{"compound": "gaseous TiCpMe2", "system": "name: (cyclopentadienyl)dimethyltitanium", "method": "ωB97X-D3(BJ)", "zero-point energy correction [eV]": 4.155}
{"compound": "B–O bond scission of BO* to B* + O* over the Si termination of TaSi2(10-12)", "method": "harmonic transition-state theory on r2SCAN+rVV10//rev-vdW-DF2", "remark": "the same calculation in rev-vdW-DF2 missed its lab check on barriers; the surface itself rearranges", "log10 of the reverse reaction rate per site in s⁻¹ at unit coverages and 300 °C": 0.2}
{"compound": "wurtzite-structure AlN containing 4.17 at.% strontium and 4.17 at.% silicon relative to total cations", "system": "stress-free, one quasi-random Al44Sr2Si2N48 cell, single domain", "method": "r2SCAN+rVV10", "remark": "not checked against measurements", "e33 [C/m2]": 1.50, "e31 [C/m2]": -0.51, "e15 [C/m2]": -0.37, "effective piezoelectric stress coefficient e31,f of a clamped film [C/m2]": -0.96}
{"compound": "m-HfO2(010) with TiN(001) top and bottom electrodes and 7.5 additional O atoms per nm²", "system": "Hf atom (bonded to 6 O at 1.96 to 2.23 Å; 3.0 Å into the monoclinic HfO2(010) from the electrode's outer plane) in a stack", "method": "r2SCAN ΔSCF", "remark": "atoms' shifts narrowly missed their lab check; one small model of the interface; the shift's zero is unsure by a few tenths of an eV; the frozen core made Hf's shifts 21% too large in test molecules", "Hf 4f binding energy shift relative to the average in monoclinic HfO2(010) at 3 to 5.5 Å from the metal [eV]": -0.20}
{"compound": "aqueous conversion of [Zn(OH)(H2O)5]⁺ (octahedral, singlet) to [Zn(OH)(H2O)3]⁺ (tetrahedral, singlet)", "system": "balanced by liquid water", "method": "r2SCAN-D4/SMD//B3LYP-D4 with no outer waters", "remark": "not checked against measurements", "standard Gibbs free energy change at 25 °C [kJ/mol]": 8.0}
{"compound": "LaPdTl", "space_group": "P-62m", "system": "r2SCAN structure", "method": "PBEsol + Boltzmann transport with a constant mean free path", "remark": "the same calculation in r2SCAN missed its lab check; so anisotropic that a polycrystal's value can lie far from the mean", "apparent carrier conc. n_Hall at 295 K (from magnitude of avg. RH) [×10²² cm⁻³]": 1.27, "μ_Hall/ℓ (T = 295 K, MFP ℓ in nm) [cm²/(V s)]": 2.56}
{"compound": "gaseous AlCl3(NHMe2)", "system": "name: trichloro(dimethylamine)aluminium", "method": "B2GP-PLYP-D3(BJ)//ωB97X-D3(BJ)", "remark": "not checked against measurements; the ion is at best metastable; a dipole-bound anion wouldn't show in this basis", "adiabatic electron affinity [eV]": -0.40}
{"compound": "α-cristobalite SiO2(101) slab terminated by single silanols at a coverage of 4.9 nm⁻²", "system": "reaction OH* + BuSH → SBu* + H2O (BuSH = butanethiol), 1.63 nm² cell", "method": "r2SCAN+rVV10", "remark": "not checked against measurements; the gaseous product is hardly bound there", "ΔE_rxn (separated reactants → adsorbed products) [eV]": 0.38}
{"compound": "Mo", "space_group": "Im-3m", "system": "freestanding nanowire (growth direction [111], diameter 0.47 nm), 3 atoms per repeat", "method": "PBEsol on rescaled r2SCAN geometries", "remark": "this method missed its lab check on elements' work functions; the relaxation wasn't fully converged", "workfunction ϕ [eV]": 4.16}
{"compound": "an extra Ru atom in organosilicate glass (SiCOH) with two methyl groups to three Si", "system": "charge -1, Fermi level at mid-gap, mean over cells' lowest sites", "method": "DD-PBE0 on r2SCAN geometries", "remark": "not checked against measurements; the glass is a bond-switching model", "solution energy relative to a free Ru atom [eV]": 1.79}
{"compound": "Cu", "space_group": "Fm-3m", "system": "(501) surface plane, unreconstructed, vicinal to (100)", "expt.": "Cu (Fm-3m): work function 4.4 eV (solid, thermionic emission)", "method": "PBEsol", "remark": "not checked against measurements", "vacuum work function [eV]": 4.51}
{"compound": "CuLaSi", "space_group": "P63/mmc", "system": "r2SCAN structure", "method": "HSE06 + Boltzmann transport with a constant mean free path", "remark": "the same calculation in r2SCAN missed its lab check; the mean Hall coefficient's sign depends on the scattering that is assumed; so anisotropic that a polycrystal's value can lie far from the mean", "low-field Hall coefficient R0 for H ∥ a at T = 295 K [×10⁻¹⁰ m³/C]": -16.9, "normal Hall coefficient at 295 K in a weak magnetic field parallel to c (negative for n-type conduction) [×10⁻¹⁰ m³/C]": -9.04, "ordinary RH at 295 K (low-field limit, directional average, negative if electron-like) [×10⁻¹⁰ m³/C]": -14.3}
{"compound": "diamond-cubic Ge", "space_group": "Fd-3m", "system": "Au on Ge's site, net spin 1 μB at charge 0 and 0 μB at charge -1", "method": "HSE06", "remark": "the spin is unsure", "offset ΔQ of the potential energy curve minima for charge states 0 and -1 [amu^½ Å]": 2.30, "maximum ionic displacement between the 0 and -1 charge states [Å]": 0.08}
{"compound": "I_Al defect 2.5 Å beneath the Al/Sc-terminated (111) surface of Al3Sc", "method": "BEEF-vdW on rescaled rev-vdW-DF2 geometries", "remark": "the same calculation in rev-vdW-DF2 missed its lab check on pure metals; metastable, as the impurity lies over 1 eV lower away from the site", "energy to replace one aluminum atom with iodine, referred to gaseous HI less half a molecule of H2 and to solid aluminum [eV]": 1.93, "segregation energy relative to the equivalent site 4.9 Å below the surface (negative if this site is favored) [eV]": -0.44}
{"compound": "aqueous cleavage of the Si-O bond of Si(OH)3-OAl(OH)3⁻ (a cluster model of a silicate of Al) by acid hydrolysis with H3O⁺", "system": "3 further explicit waters, etchant at 1 mol/L, associative path", "method": "ωB97M-V/SMD//B3LYP-D4", "remark": "this method missed its lab check; the metal has fewer neighbors than in many solids, so may react far more easily than its film; the metal may hold too few waters; forms with a further bridge, which can be much lower, were left out", "overall free-energy barrier ΔG‡ (25 °C, largest climb from the reactants or any earlier minimum) [kJ/mol]": 85.8, "log10 of the per-bond transition state theory rate in s⁻¹ at 25 °C in 1 M etchant": -2.2}
{"compound": "gaseous RhH(chd)⁻", "system": "anion of: (1,3-cyclohexadiene)hydridorhodium", "method": "ωB97M-V//ωB97X-D3(BJ)", "ground state multiplicity M": 2}
{"compound": "free-standing HfO2 slab (parent phase: polar orthorhombic Pca21, orientation: (100), cation layers: 8)", "system": "polar axis c, with 2 H2O taken up on each face per 25 Å² cell", "method": "r2SCAN+rVV10", "remark": "not checked against measurements", "cation layer 1–2 spacing change vs. bulk (layer 1 at surface, avg. of both sides) [%]": 0.9, "cation layer 2–3 spacing change vs. bulk (layer 1 at surface, avg. of both sides) [%]": 0.2, "cation layer 3–4 spacing change vs. bulk (layer 1 at surface, avg. of both sides) [%]": 0.1, "cation layer 4–5 spacing change vs. bulk (layer 1 at surface, avg. of both sides) [%]": 0.1}
{"compound": "single gas-phase pair of neutral Mg and Zn atoms", "system": "lowest electronic state found, head-on collision, by centre-of-mass energy", "method": "scalar-relativistic r2SCAN", "remark": "not checked against measurements", "distance of closest approach at 1000 eV [Å]": 0.4457, "distance of closest approach at 3000 eV [Å]": 0.2945}
{"compound": "amorphous In-Ga-Zn oxide (In:Ga:Zn = 1:2:1)", "system": "Ga atom (bonded to 5 O; 3.43 Å from the defect) at interstitial H (charge -1; as H on metal; nearest metals Ga at 1.6 Å, Zn at 2.1 Å, Ga at 2.7 Å, Ga at 3.1 Å and Ga at 3.2 Å)", "method": "r2SCAN", "remark": "such values missed their lab check; a learned potential made the glass; usually not the lowest form at this charge; includes a lasting rearrangement of the glass", "⁷¹Ga NMR quadrupolar coupling parameter C_Q [MHz]": -20.1, "asymmetry ηQ of the quadrupole coupling tensor": 0.09}
{"compound": "(2×1)-reconstructed Si0.5Ge0.5(100) surface with each dimer atom terminated by one hydrogen atom", "system": "etch step (*Ge)(*GeH)(*Si)SiF + HF(g) → (*Ge)(*GeH)SiF2 + *SiH (HF breaking the Si-Si back bond), at the Si that starts bonded to F at 1.61, Si at 2.36, Ge at 2.40 and Ge at 2.46 Å, whose 2.36 Å bond breaks, 1.22 nm² cell", "method": "rev-vdW-DF2//r2SCAN+rVV10", "remark": "not checked against measurements; one random arrangement of the alloy", "adsorption energy ΔE_ads of the unreacted species (more negative = more strongly bound) [eV]": -0.35, "ΔE_rxn from isolated reactants to product [eV]": -0.85}
{"compound": "clean Ru(0001)", "system": "Cl atom (bonded to Si, and to Ru of the surface) of intact adsorbed SiMe3Cl, coverage 0.99 per nm²", "method": "PBEsol ΔSCF on r2SCAN+rVV10 geometries", "remark": "its lab check passed, but had no case like this; at best metastable, as a reacted form is lower", "BE(Cl 2p3/2) relative to the Fermi edge with single-line experimental calibration [eV]": 199.65}
{"compound": "gaseous Zr(NMe2)(OH)2", "system": "name: (dimethylamido)dihydroxozirconium", "method": "PBE0-D3(BJ)//ωB97X-D3(BJ)", "remark": "not checked against measurements; more diffuse functions might bind the anion more", "adiabatic electron affinity [eV]": 0.14, "anion VDE [eV]": 0.15}
{"compound": "trisilylamine adsorbed on amorphous Si3N4 with 4.3 NH2 and 4.3 NH per nm²", "system": "coverage 0.86 per nm², intact", "method": "r2SCAN+rVV10", "remark": "one small patch, and a learned potential made the glass; the surface is metastable, as it has a lower form", "surface distortion energy [eV]": 0.05, "deformation energy of the adsorbate [eV]": 0.20, "interaction term of the adsorption energy, with adsorbate and surface in their deformed geometries [eV]": -0.94, "nonlocal dispersion component of E_ads [eV]": -0.40}
{"compound": "gas-phase reaction Rh(iPr-amd)(cod) + NH3 → Rh(NH2)(cod) + HiPr-amd", "system": "cod: 1,5-cyclooctadiene, iPr-amd: N,N'-diisopropylacetamidinato", "method": "transition-state theory on PBE0-D3(BJ)", "remark": "not checked against measurements; the saddle lies below the separated products; the barrier from the reactants' complex may be much higher", "common logarithm of the pseudo-unimolecular rate constant in s⁻¹ at 200 °C with the co-reactant at 100 Pa": -4.6, "common logarithm of the pseudo-unimolecular rate constant in s⁻¹ at 300 °C with the co-reactant at 100 Pa": -2.0, "common logarithm of the pseudo-unimolecular rate constant in s⁻¹ at 400 °C with the co-reactant at 100 Pa": -0.2}